- bare Mo(110), reaction RuCp2 → Ru(C5H5)* + C5H5* (dissociative adsorption), 1.12 nm² cell: r²SCAN+rVV10 Ru-C distance at the transition state (a bond that the reaction breaks, shortest of 5) 2.13 Å, Ru-C distance at the transition state (a bond that the reaction breaks, longest of 5) 3.29 Å, lower bound on the transition state's imaginary frequency 70 cm-1